Simulation summary

[diffusion Monte Carlo on cohesion (with LDA's fixed nodes)] BaCs2O6Se2 in R-3m: cohesive energy E_coh from diffusion quantum Monte Carlo = 4.01 eV per atom
[r2SCAN] Ga5Hf2Ni3 in Cmc2_1: D_calc = 9.95 g/cm³, formation energy with respect to competing phases = 27 meV atom⁻¹, cohesive energy = 4.61 eV per atom, N(E_F) = 0.35 per eV per atom
[r2SCAN] Cr3Cu3Te8 in R-3m: formation energy = -0.28 eV per atom
[r2SCAN] CoV8(02-21) slab in R-3: surface energy per unit area = 2.80 J m⁻²
[r2SCAN] H2Nb3 in C2/m: magnetic moment per atom = 0.00 μ_B/atom
[r2SCAN] half-Heusler CoSbTi: B_0 = 154 GPa
[r2SCAN] Ge2RhSr in Cmcm: magnetic moment per atom = 0.00 μ_B/atom
[HSE06] AgKSe in P4/nmm: computed band-gap energy = 1.43 eV